DFT (r2SCAN) run on NiGa2Se4 (space group P1) finished: energy separation to the next valence band of the same spin = 0.00 eV
r²SCAN+rVV10 run on Gd2Cs2SeS3 (space group P3m1) finished: energy separation to the next valence band of the same spin = 0.00 eV
r²SCAN+U run on K2MnC2O6 (space group R-3m) finished: energy separation to the next valence band of the same spin = 0.30 eV
r²SCAN+U run on FeP3O9 (space group P212121) finished: energy separation to the next valence band of the same spin = 0.00 eV
r²SCAN+rVV10 run on K5CoPoO2 (space group P4/mmm) finished: energy separation to the next valence band of the same spin = 0.03 eV
DFT (r2SCAN) run on NaPtS2O8 (space group C2/m) finished: energy separation to the next valence band of the same spin = 0.24 eV
r²SCAN+U run on MoCrGaO6 (space group P42nm) finished: energy separation to the next valence band of the same spin = 0.00 eV
r²SCAN+U run on Zn3MnO4 (space group I-42m) finished: energy separation to the next valence band of the same spin = 0.00 eV